Simulation summary

- HfTi2VO8 [Pm, no. 6]: DFT (r2SCAN) atomic volume 10.8 Å3/atom